Simulation summary

Task: estimate the GGA-PBEsol result for HBO2 (R3).
Answer: net magnetic moment 0.00 μB/atom

Q: What does r²SCAN give for Na2Mg3Cl8 (R-3m)?
A: The net magnetic moment is 0.00 μB/atom.

Task: estimate the r²SCAN result for RhCd (Pm-3m).
Answer: net magnetic moment 0.00 μB/atom

Task: estimate the r²SCAN+rVV10 result for Nb5Pd4P4 (I4/m).
Answer: net magnetic moment 0.00 μB/atom

Task: estimate the r²SCAN+rVV10 result for K2MoO3Se (C2/m).
Answer: net magnetic moment 0.00 μB/atom

Task: estimate the r²SCAN result for Tc4O11F6 (P-1).
Answer: net magnetic moment 0.00 μB/atom

Q: What does r²SCAN give for LiMg2Pt2P2 (P-4m2)?
A: The net magnetic moment is 0.00 μB/atom.

Task: estimate the GGA-PBE result for Ca2La3Ge3 (P63/mcm).
Answer: net magnetic moment 0.10 μB/atom

Task: estimate the r²SCAN+rVV10 result for GaSbSe (P3m1).
Answer: net magnetic moment 0.00 μB/atom

Task: estimate the r²SCAN result for CsOH (Cmc21).
Answer: net magnetic moment 0.00 μB/atom

Q: What does r²SCAN give for ZrBe (Cmcm) (remark: the magnetic order is undecided)?
A: The net magnetic moment is 0.29 μB/atom.

Task: estimate the r²SCAN+rVV10 result for Rb2SeI2Cl4 (I4/m).
Answer: net magnetic moment 0.00 μB/atom